Computed values

Compound	System	Theory	Shortest I-Ru distance (adsorbate I, surface Ru) [Å]	Length of the longest C-H bond within the adsorbed species [Å]	d(C–C) in the adsorbate [Å]	Length of the C–I bond in the adsorbed state [Å]
CH3CH2I on Ru(0001) precovered with 1.3 ethylbenzene molecules per nm²	1.59 nm² cell, PhEt: ethylbenzene	rev-vdW-DF2	2.71	1.11	1.50	2.30